Calculated properties

Ba20As11 [P-1] by r2SCAN+rVV10 -> formation energy per atom -1.17 eV/atom
Y2Zn5Ga3 [Ibam] by r2SCAN meta-GGA -> formation energy per atom -0.49 eV/atom
V2WAl [Ama2] by r2SCAN meta-GGA -> formation energy per atom -0.17 eV/atom
La7Pd3 [P63mc] by r2SCAN meta-GGA -> formation energy per atom -0.53 eV/atom
Sr4Ag3Au [Pmm2] by r2SCAN meta-GGA -> formation energy per atom -0.42 eV/atom
Au4In3Ge [Pmm2] by r2SCAN meta-GGA -> formation energy per atom -0.15 eV/atom
Y2Ga3 [Fdd2] by r2SCAN meta-GGA -> formation energy per atom -0.70 eV/atom
Eu(TeO3)I [P21/c] by r2SCAN+rVV10 -> formation energy per atom -1.93 eV/atom
CsCoOsP2 [I-4m2] by r2SCAN meta-GGA -> formation energy per atom -0.57 eV/atom
C9H13F6N2O2PRu [P1] by r2SCAN+rVV10 -> formation energy per atom -0.82 eV/atom
YbIrSb [Pnma] by r2SCAN meta-GGA -> formation energy per atom -0.87 eV/atom
CsTl2PaBr8 [P2/m] by r2SCAN+rVV10 -> formation energy per atom -1.43 eV/atom
Pt6AuGa [P4/mmm] by r2SCAN meta-GGA -> formation energy per atom -0.18 eV/atom
K3CeAc3O8 [R-3m] by r2SCAN meta-GGA -> formation energy per atom -2.94 eV/atom
Ag4AuGa [Amm2] by r2SCAN meta-GGA -> formation energy per atom -0.02 eV/atom
Rb2TlLaCl6 [P21/c] by r2SCAN+rVV10 -> formation energy per atom -2.28 eV/atom